Task: estimate the BEEF-vdW result for CuHg3Co4S8 (space group R-3m) (remark: doubtful: it includes the strain energy of another functional's geometry).
Answer: ΔH_mix relative to HgCoS2 (R-3m) and CuCoS2 (R-3m) 32.16 meV/atom

Task: estimate the PBEsol result for a (100) slab of LaRhNiSnSb (space group P4/nmm) (d_slab = 4.4 Å).
Answer: calculated Eg 0.00 eV

Task: estimate the PET-MAD-S 1.6 (machine-learned potential) result for Cs2La2SnPbF12 (space group P3).
Answer: aggregate shear-wave velocity VS 1.847 km/s and θD from elastic constants 237.2 K

Task: estimate the HSE06 result for a Sc dopant on an Yb site (Sc(Yb)) in YbNiAl (space group P31m) (on 1 of 9 sublattice sites) (remark: doubtful: it relaxed to a cell whose proportions differ from the given one's by over 8%).
Answer: N(E) within ~0.4 eV of EF 0.520 states/eV per atom